First-principles data

According to HSE06, a Si interstitial (Si_i) in beta-Si3N4 (space group P63/m) (charge +3, spin 1/2, about Cs symmetry, nucleus: N with 4 Si at 1.81 to 1.90 Å, 4.07 Å from the atom with the most spin) has a ¹⁴N HFC principal value Aii (lowest in magnitude) of 0.83 MHz, a nitrogen-14 hyperfine interaction tensor eigenvalue with the middle absolute value of 0.88 MHz, an A(¹⁴N) principal value (largest in magnitude) of 1.56 MHz and a core-polarization contribution to the ¹⁴N isotropic hyperfine coupling constant of -0.16 MHz.